Calculated properties

## W2S3 (P21/m), +1% biaxial strain in the (001) plane
DFT (LDA) results
average DOS within approximately ±0.2 eV of the Fermi level: 0.342 states/eV per atom

## SnSbSe2 (P21/m), -1.5% biaxial strain in the (001) plane
DFT-PBEsol results
average DOS within approximately ±0.2 eV of the Fermi level: 0.225 states/eV per atom
energy relative to the unstrained structure: 1.488 meV per atom
mean biaxial stress (tension positive): -0.275 GPa

## AgAuIn<sub>4</sub>Yb<sub>2</sub> (Amm2), uniaxially strained by +3% along [010], zero transverse strain
DFT-r2SCAN results
remark: doubtful: the average over energy may be far from the value at the Fermi level itself, and can even change the other way
average DOS within approximately ±0.2 eV of the Fermi level: 2.263 states/eV per atom

## CaZn (Pnma)
DFT (LDA) results
average DOS within approximately ±0.2 eV of the Fermi level: 0.779 states/eV per atom

## Mo<sub>2</sub>Ru<sub>3</sub>W<sub>3</sub> (Pm), at 5 gigapascals
DFT (LDA) results
average DOS within approximately ±0.2 eV of the Fermi level: 0.997 states/eV per atom

## CoRuZr<sub>4</sub> (I422)
MVS results
average DOS within approximately ±0.2 eV of the Fermi level: 0.852 states/eV per atom

## TaNbW6 (P4/mmm)
DFT-PBEsol results
remark: doubtful: the k-mesh, or the interpolation on it, may be too coarse
average DOS within approximately ±0.2 eV of the Fermi level: 0.383 states/eV per atom

## OZr<sub>3</sub> (P6<sub>3</sub>22)
optB86b-vdW results
average DOS within approximately ±0.2 eV of the Fermi level: 0.718 states/eV per atom

## Ni<sub>2</sub>Rh<sub>5</sub> (I4/mmm), at 2 gigapascals
DFT-r2SCAN results
average DOS within approximately ±0.2 eV of the Fermi level: 1.302 states/eV per atom
electron spin polarization in an energy window around E<sub>F</sub>: -16.48 %
largest on-site spin moment: 0.799 μB

## CrHfN (P4/nmm)
DFT (LDA) results
average DOS within approximately ±0.2 eV of the Fermi level: 0.516 states/eV per atom

## NaNdO2 (R-3m)
PBEsol+SOC results
average DOS within approximately ±0.2 eV of the Fermi level: 1.109 states/eV per atom
largest on-site spin moment: 2.802 μB
largest orbital moment magnitude on any atom: 1.607 μB

## CaPtPdGe2 (I-4m2)
DFT-HSE06 results
average DOS within approximately ±0.2 eV of the Fermi level: 0.424 states/eV per atom

## MnNi6 (C2/m)
DFT-HSE06 results
average DOS within approximately ±0.2 eV of the Fermi level: 0.347 states/eV per atom
electron spin polarization in an energy window around E<sub>F</sub>: -43.35 %
largest on-site spin moment: 3.823 μB

## Cr<sub>5</sub>Ti<sub>3</sub> (Im-3m), constrained to the V<sub>3</sub>Cr<sub>5</sub> lattice
DFT-r2SCAN results
remark: doubtful
average DOS within approximately ±0.2 eV of the Fermi level: 0.902 states/eV per atom
electron spin polarization in an energy window around E<sub>F</sub>: -65.23 %
largest on-site spin moment: 1.787 μB

## BiHgSn (I4mm)
DFT-HSE06 results
average DOS within approximately ±0.2 eV of the Fermi level: 0.401 states/eV per atom

## Ga<sub>2</sub>Mg<sub>3</sub>Pd<sub>4</sub> (P-3m1)
DFT-PBEsol results
average DOS within approximately ±0.2 eV of the Fermi level: 0.366 states/eV per atom

## AuEuGeZn<sub>2</sub> (I4mm)
DFT-r2SCAN results
remark: doubtful
average DOS within approximately ±0.2 eV of the Fermi level: 0.893 states/eV per atom

## CoGe<sub>3</sub>Lu (I4mm)
MS-B86bl results
average DOS within approximately ±0.2 eV of the Fermi level: 0.286 states/eV per atom

## InPd2SnBi (C2/m)
r²SCAN+SOC results
average DOS within approximately ±0.2 eV of the Fermi level: 0.410 states/eV per atom

## Cu<sub>4</sub>NiZn<sub>2</sub> (R3m), constrained to the NiAg<sub>2</sub>Cu<sub>4</sub> lattice
DFT-r2SCAN results
average DOS within approximately ±0.2 eV of the Fermi level: 0.445 states/eV per atom

## Zr7Mo (P4/mmm)
DFT-r2SCAN results
average DOS within approximately ±0.2 eV of the Fermi level: 1.480 states/eV per atom

## Mg6Pd2AlGa (Pmm2)
vdW-DF-cx results
average DOS within approximately ±0.2 eV of the Fermi level: 0.368 states/eV per atom

## SrCaPd2Sn4Si2 (C2)
DFT-r2SCAN results
average DOS within approximately ±0.2 eV of the Fermi level: 0.333 states/eV per atom

## PtSnTi (P6<sub>3</sub>/mmc), constrained to the TiPtAl lattice
DFT (LDA) results
average DOS within approximately ±0.2 eV of the Fermi level: 0.670 states/eV per atom